Computed values

We ran PBEsol on the (10-10) surface of HfWN2 (P-3m1) (5.0 Å film) and found that its E_vac − E_F is 3.80 eV. We ran r2SCAN on MoSiC₂(112̄0) surface (P3m1) (film thickness 9.4 Å) and found that its E_vac − E_F is 4.54 eV.